Simulation summary

According to all-electron r²SCAN ΔSCF on r²SCAN+rVV10 geometries, an N atom (bonded to 2 H and C; N-C 1.46 Å) of gaseous ethylenediamine (isolated molecular species) has an E_B(N 1s) − E_B(N 1s of N bonded to 3 H in gas-phase NH3) of -1.00 eV.
At the DD-PBE0 on HSE06 geometries level, the F–Ge complex (F_{O}–Ge_{Y}) in bixbyite Y2O3 (charge -1, spin 1/2, on the Y site with 6 O at a mean 2.28 Å, about C1 symmetry, nucleus: O with 3 Y at 2.18 to 2.20 Å, 3.18 Å from the atom with the most spin) shows an isotropic ¹⁷O HFCC of -11.3 MHz, an axial component of the ¹⁷O hyperfine tensor, (A∥ − A_iso)/2 of -2.69 MHz, a ¹⁷O C_Q of 0.77 MHz and a net unpaired spin inside the atomic Voronoi polyhedron of 0.026 electrons.